DFT results

1. Pb₂CdSTe₂(112̄0) (P3̄m1), 8.7 Å thick film: LDA calculated band gap 0.78 eV
2. lithium azide (LiN3) (C2/m), (010) surface, 8.2 Å film: r2SCAN calculated band gap 4.20 eV
3. NbNi₂(101̄0) (P6₃/mmc), 8.2 Å thick film: HSE06 calculated band gap 0.00 eV
4. Sn₂Ge₃Si (Cm): HSE06 calculated band gap 0.45 eV
5. Cr₂FeAl(110) (F4̄3m), 6.0 Å thick film: WC (remark: doubtful) calculated band gap 0.00 eV
6. LaYPd₂In₄(010) (Amm2), 6.8 Å thick film: HSE06 calculated band gap 0.00 eV
7. Cu₇GaAl₄(001) (P1̄), 12.6 Å thick film: HSE06 calculated band gap 0.00 eV
8. Y2HfO5 (Cmcm), (001) surface, 16.1 Å film: HSE06 calculated band gap 4.21 eV
9. RhCu4Zn5 (P4/mmm), (101) surface, 11.6 Å film: vdW-DF-cx calculated band gap 0.00 eV
10. PbCdSn₂Te₄ (Pmmm): r2SCAN calculated band gap 0.00 eV
11. Po₂Bi₂S (R3̄m), free-standing 2D crystal, 2 layers thick: LDA calculated band gap 0.33 eV
12. Rh2Co, (0001) film, about 13 Å thick ({111} on the underlying cubic axes): PBEsol+DMFT calculated band gap 0.00 eV